Calculated properties

the 1L phosphorene/TiN (100) interface was studied in r2SCAN+rVV10, where its rigid work of separation equals 0.971 J m⁻², its interfacial spacing equals 2.887 Å, its WF of the contact equals 2.851 eV and its vacuum-level shift ΔE_vac upon sheet adsorption equals 1.395 eV.

a largely disordered CdTl electrode on HfO2, with 7 O/nm² at the interface was studied in r2SCAN with HSE06 band edges (remark: a learned potential made the glass; doubtful), where its Schottky barrier Φ_p equals 2.898 eV.